First-principles data

[PBE] trigonal ordered CuIn0.5Al0.5Se2 (P-3m1), (11-20) facet, d_slab = 5.9 Å: calculated smallest direct gap = 1.123 eV
[PET-OMat-S (machine-learned potential)] SrAl4 (I4/mmm), (100) surface, 8.8 Å film: surface energy = 0.75 J/m2
[PBE] tetragonal Ru2Al3 (I4/mmm), Sn_Al (next to 6 Al and 8 Ru), 1/15 substitution: substitution energy = 1.20 eV
[WC] L12 YIn3 (remark: doubtful): density of states within about 0.2 eV of the Fermi level = 0.469 states/eV per atom, mean Fermi velocity = 6.418 10⁵ m/s
[HSE06@PBE] CdTe (P3m1): calculated widest gap near the Fermi level = 1.569 eV, calculated gap between filled and empty levels = 1.569 eV; vs lab value: CdTe (zincblende, F-43m): band gap = 1.43 eV (298 K)
[PBEsol] tetragonal gallium antimonide (I-4m2), (100) facet, d_slab = 8.2 Å: density of states within about 0.2 eV of the Fermi level = 0.387 states/eV per atom
[MACE-MPA-0+D3(BJ) (machine-learned potential)] trigonal ordered MoS0.5Se1.25Te0.25 (P3m1), N_S (site 1 of 2), 1/6 substitution: substitution energy = 2.25 eV
[PBE] cubic NaLiS (F-43m): longitudinal speed of sound in a polycrystal = 5.431 km/s, transverse speed of sound in a polycrystal = 2.729 km/s, elastic Debye temperature = 335.9 K
[PBE] B4NP3 (Pmm2), neutral B interstitial, 32-atom cell, from the pure elements: formation energy = 1.10 eV
[LDA] ilmenite-type magnesium metastannate, (11-20) facet, d_slab = 7.9 Å: mean distance to the nearest neighbour = 1.990 Å, distance between the film's outermost nuclei = 7.254 Å, shortest distance between two atoms = 1.900 Å
[PBE] orthorhombic calcium fluoride (Pnma), (001) facet, d_slab = 3.5 Å: ionization energy = 9.04 eV; vs lab value: CaF2 (Fm-3m): ionisation energy = 11.96 eV (printed as work function, Fermi energy plus half the gap)
[PET-OMAD-S (machine-learned potential)] tetragonal Tc2Al (I4/mmm), neutral H_i, 27-site supercell, μ_Al at the Al-rich limit (remark: doubtful): formation energy = 0.38 eV